Calculated properties

* orthorhombic Cu₂GaAlO₄ (Pmma): PBEsol (remark: doubtful) directionally averaged lattice thermal conductivity κL at 300 K 24.87 W/(m K), average lattice thermal conductivity of the isotopically pure crystal at 300 K 25.27 W/(m K)
* CaO2 (Immm), -2.25% biaxial strain in the (100) plane: PET-OMat-S (machine-learned potential) directionally averaged lattice thermal conductivity κL at 300 K 13.80 W/(m K), average lattice thermal conductivity of the isotopically pure crystal at 300 K 13.95 W/(m K)